r2SCAN run on L10 NiFe (P4/mmm, #123), uniaxial strain ε = -1.2% along [001] finished: DOS within ~0.2 eV of EF = 0.583 states/eV per atom, average vF = 5.132 10⁵ m/s, spin polarization near the Fermi level = -51.25 %, largest atomic spin magnetic moment = 2.847 Bohr magnetons; vs experimental value: unstrained Fe0.5Ni0.5 (alloy, Fm-3m): ordered moment 2.54 μB (single crystal, for Fe, 300 K, disordered, neutron scattering)
PET-OMat-S (machine-learned potential) run on LuNbSe4 (lutetium niobium selenide) (C2/c, #15), biaxially strained by +1% in the (001) plane finished: average volume per atom = 25 A^3/atom
SCAN run on CdMgS2 (cadmium magnesium sulfide) (I-42d, #122) (remark: doubtful: it includes the strain energy of another functional's geometry) finished: ΔHf = -1.2 eV per atom
LDA run on intermetallic MnCoPd2 (C2/m, #12), lattice fixed to that of MnCoNi2 finished: DOS within ~0.2 eV of EF = 1.248 states/eV per atom, average vF = 2.911 10⁵ m/s, largest atomic spin magnetic moment = 0.000 Bohr magnetons
rSCAN run on C10H8N2 (P21/c, #14), under uniaxial strain of +3% in the [001] direction, other dimensions fixed (remark: doubtful) finished: average electron effective mass = 5.96 m0
PBEsol run on NaO2Br (C2/c, #15) (remark: doubtful) finished: average electron effective mass = 0.74 m0
PBEsol run on HfCs2F4Cl2 (C2/m, #12) (remark: without LO-TO splitting) finished: highest optical phonon frequency at Γ = 566 cm-1
r2SCAN run on Mg2NiO4 (magnesium nickel oxide) (Cmmm, #65) (remark: doubtful) finished: average electron effective mass = 0.82 m0